Computed values

compound	case	functional	remark	distance from the attacked Al to the leaving O [Å]	distance from the attacked Al to the molecule's O [Å]	distance from the molecule's O to the transferred H [Å]	distance from the leaving O to the transferred H [Å]
glassy Al2O3	reaction Al-O + H2O → Al-OH + H-O of one molecule with one Al-O bond, at one 1.83 Å bond picked for a low transition state and for a low product, with the attacked Al bonded to 5 O, and the leaving O to 3 Al at angles of 118° and 148° to the bond, in the product	r2SCAN+rVV10	a learned potential made the glass; other bonds change too	3.13	1.79	1.42	1.05